{"formula": "Y2Ni5Ge3", "sg": "Cmc21", "xc": "r2SCAN", "formation energy per atom [eV/atom]": -0.59}
{"formula": "CuSbS", "sg": "Pnma", "xc": "r2SCAN", "formation energy per atom [eV/atom]": -0.20}
{"formula": "CaNi2Si3", "sg": "Cmcm", "xc": "r2SCAN", "formation energy per atom [eV/atom]": -0.51}
{"formula": "Li8ThO6", "sg": "R-3", "xc": "r2SCAN", "formation energy per atom [eV/atom]": -2.37}
{"formula": "C8H12N6O7", "sg": "P21", "xc": "r²SCAN+rVV10", "formation energy per atom [eV/atom]": -0.34}
{"formula": "Nd4Si3S12", "sg": "R3c", "xc": "r2SCAN", "formation energy per atom [eV/atom]": -1.65}
{"formula": "RbCuZrS3", "sg": "Cmcm", "xc": "r2SCAN", "formation energy per atom [eV/atom]": -1.49}
{"formula": "Sr2GaIrO6", "sg": "C2/m", "xc": "r2SCAN", "formation energy per atom [eV/atom]": -2.14}
{"formula": "C18H14O3", "sg": "P-1", "xc": "r²SCAN+rVV10", "formation energy per atom [eV/atom]": -0.13}
{"formula": "Pr6Fe13Bi", "sg": "I4/mcm", "xc": "r2SCAN", "formation energy per atom [eV/atom]": -0.10}
{"formula": "Hg2ZrS2", "sg": "P-3m1", "xc": "r²SCAN+rVV10", "formation energy per atom [eV/atom]": -1.04}
{"formula": "Rb2RhS2", "sg": "Immm", "xc": "r²SCAN+rVV10", "formation energy per atom [eV/atom]": -0.96}
{"formula": "K3PuSe4", "sg": "P2/c", "xc": "r²SCAN+rVV10", "formation energy per atom [eV/atom]": -1.40}
{"formula": "Rb3NaCo2Cl8", "sg": "P-3m1", "xc": "r²SCAN+U+rVV10", "formation energy per atom [eV/atom]": -1.71}
{"formula": "NbRhPtCu", "sg": "I-4m2", "xc": "r2SCAN", "formation energy per atom [eV/atom]": -0.55}
{"formula": "Na2BeF4", "sg": "P21/c", "xc": "r2SCAN", "formation energy per atom [eV/atom]": -3.25}
{"formula": "MgPdIn3", "sg": "P21/c", "xc": "r2SCAN", "formation energy per atom [eV/atom]": -0.33}
{"formula": "Sr6Cr9O2S22", "sg": "R-3", "xc": "r2SCAN", "formation energy per atom [eV/atom]": -1.43}
{"formula": "Sr4Ag3Al", "sg": "Pmm2", "xc": "r2SCAN", "formation energy per atom [eV/atom]": -0.24}
{"formula": "Pb5Zr3Ti2O15", "sg": "R3m", "xc": "r2SCAN", "formation energy per atom [eV/atom]": -2.63}
{"formula": "LiTlPdO4", "sg": "Imma", "xc": "r2SCAN", "formation energy per atom [eV/atom]": -0.96}
{"formula": "Tl2SrPuCl8", "sg": "P-1", "xc": "r²SCAN+U", "formation energy per atom [eV/atom]": -1.92}
{"formula": "NaCmTe2", "sg": "R-3m", "xc": "r²SCAN+rVV10", "formation energy per atom [eV/atom]": -1.48}
{"formula": "Ta5Ru6In", "sg": "P2/m", "xc": "r2SCAN", "formation energy per atom [eV/atom]": -0.37}
{"formula": "Cs3SnCl6", "sg": "P21/c", "xc": "r²SCAN+rVV10", "formation energy per atom [eV/atom]": -1.88}
{"formula": "Fe8Co2Rh", "sg": "C2/m", "xc": "r2SCAN", "formation energy per atom [eV/atom]": -0.13}
{"formula": "Li2AcPuF8", "sg": "I-4", "xc": "r²SCAN+U", "formation energy per atom [eV/atom]": -3.94}
{"formula": "MgInAlO4", "sg": "P4122", "xc": "r2SCAN", "formation energy per atom [eV/atom]": -2.69}
{"formula": "TlAg2IrCl6", "sg": "R-3", "xc": "r²SCAN+rVV10", "formation energy per atom [eV/atom]": -0.79}
{"formula": "KIn2GaBr4", "sg": "P2/m", "xc": "r²SCAN+rVV10", "formation energy per atom [eV/atom]": -0.94}
{"formula": "ZrNbV2Ge2", "sg": "P4mm", "xc": "r2SCAN", "formation energy per atom [eV/atom]": -0.64}
{"formula": "Sr8NiPd2", "sg": "C2/m", "xc": "r²SCAN+rVV10", "formation energy per atom [eV/atom]": -0.15}